Computed values

atomic fluorine incorporated interstitially just below the (111)-oriented Mo surface, weakest-bound of 3 F_ads per cell (5.8 nm⁻²) taken to its lowest-energy F_sub site ≤ 2.15 Å deep, the rest remaining F_ads by r²SCAN+rVV10 on rescaled rev-vdW-DF2 geometries (remark: the same calculation in rev-vdW-DF2 missed its lab check on pure metals; reference state: metastable, as a structure with another adatom moved lies lower) → E_rel with respect to F_ads 5.57 eV
F absorbed interstitially just under the Al-terminated RuAl(100) surface, most favorable subsurface site in the 2.15–4.3 Å depth range for the most weakly adsorbed atom at a coverage of 5.6 F atoms per nm² (4 per supercell), the rest left on the surface by r²SCAN+rVV10 on rescaled rev-vdW-DF2 geometries (remark: the same calculation in rev-vdW-DF2 missed its lab check on pure metals; reference state: has an imaginary mode, so a lower structure may lie near) → E_rel with respect to F_ads 5.02 eV
F in a subsurface interstitial site below the mixed Si–Ti terminated (131) face of C54-phase TiSi2, axes a < b < c, the most weakly bound atom of an adsorbed layer of 9.5 F atoms/nm² (7 per cell), with the others left on the surface, most stable site 2.15 to 4.3 Å deep by r²SCAN+rVV10 on rescaled rev-vdW-DF2 geometries (remark: the same calculation in rev-vdW-DF2 missed its lab check on pure metals; metastable, as a structure with a displaced host atom lies lower; reference state: metastable, as a structure with a displaced host atom lies lower) → E_rel with respect to F_ads 3.41 eV
subsurface interstitial F under the Si/Ti-terminated Ti5Si3(0001) surface, the most weakly bound atom of an adsorbed layer of 10.4 F atoms/nm² (5 per cell), with the others left on the surface, most stable site 2.15 to 4.3 Å deep by RPBE on rescaled rev-vdW-DF2 geometries (remark: the same calculation in rev-vdW-DF2 missed its lab check on pure metals; reference state: metastable, as a structure with one of the layer's atoms under the surface lies lower) → E_rel with respect to F_ads -0.58 eV
F absorbed interstitially just beneath the CoSi(100) surface with Co/Si termination, F areal density 1.3 nm⁻², energetically preferred site between 2.15 and 4.3 Å deep by r²SCAN+rVV10 on rescaled rev-vdW-DF2 geometries (remark: the same calculation in rev-vdW-DF2 missed its lab check on pure metals; the slab may have a lower magnetic state) → E_rel with respect to F_ads 6.15 eV